Computed values

Compound & System & Functional & Remark & Transition level above valence band of Al0.25Ga0.75N (+1/0) [eV] \\
\hline
Mg on Ga's site near the interface of Al2O3 on Al0.25Ga0.75N(0001) & 3.5 Å into the Al0.25Ga0.75N from interface 1, the Ga face, (0001), of Al0.25Ga0.75N against Al2O3 & HISS & one site in one model; involves a charge at which the stack's own anions bond to each other; the same calculation in HSE06 missed its lab check & 0.55 \\
O on N's site with added H near the interface of Si3N4 on the polar faces of Al0.25Ga0.75N & in Al$_{0.25}$Ga$_{0.75}$N, 4.1 Å from the metal-polar Al$_{0.25}$Ga$_{0.75}$N(0001)/Si$_{3}$N$_{4}$ interface (no. 1) & HSE06 & one site in one model; a metastable level; the passivant doesn't stay bonded at the defect; this method missed its lab check & 1.38 \\